CuIrW (P4/nmm, tetragonal) | PET-OMat-S (machine-learned potential) | elastic constant C44 99.44 GPa | ν (Hill average) 0.327 | longitudinal acoustic velocity (polycrystalline average) 4.471 km/s | polycrystalline shear wave velocity 2.268 km/s | θD^el 311.8 K
RhMoZrHf (F-43m, cubic) | HSE06 | elastic constant C44 61.94 GPa | ν (Hill average) 0.300 | longitudinal acoustic velocity (polycrystalline average) 5.128 km/s | polycrystalline shear wave velocity 2.742 km/s | θD^el 351.0 K
SnCdZn2Pd4 (P4/mmm, tetragonal) | PET-OMAD-S (machine-learned potential) (remark: doubtful: it relaxed to a cell whose proportions differ from the given one's by over 8%) | elastic constant C44 62.68 GPa | ν (Hill average) 0.437 | longitudinal acoustic velocity (polycrystalline average) 3.872 km/s | polycrystalline shear wave velocity 1.294 km/s | θD^el 176.0 K
GaZnRhIr (F-43m, cubic) | optB86b-vdW | elastic constant C44 108.1 GPa | ν (Hill average) 0.310 | longitudinal acoustic velocity (polycrystalline average) 5.109 km/s | polycrystalline shear wave velocity 2.678 km/s | θD^el 373.3 K
SnCdS3 (R-3, rhombohedral) | MACE-MPA-0+D3(BJ) (machine-learned potential) | elastic constant C44 9.96 GPa | ν (Hill average) 0.386
W2InScO8 (P-3m1, trigonal) | PET-OMat-S (machine-learned potential) | elastic constant C44 11.11 GPa | ν (Hill average) 0.284 | longitudinal acoustic velocity (polycrystalline average) 3.350 km/s | polycrystalline shear wave velocity 1.841 km/s | θD^el 228.8 K
ScInN (R-3m) | SevenNet-0 (machine-learned potential) | elastic constant C44 1.97 GPa | ν (Hill average) 0.399 | longitudinal acoustic velocity (polycrystalline average) 3.304 km/s | polycrystalline shear wave velocity 1.352 km/s | θD^el 166.8 K
AgBa2LiAs2 (P-6m2, hexagonal) | PET-OMAD-S+D3(BJ) (machine-learned potential) | elastic constant C44 34.04 GPa | ν (Hill average) 0.219 | longitudinal acoustic velocity (polycrystalline average) 3.863 km/s | polycrystalline shear wave velocity 2.316 km/s | θD^el 260.1 K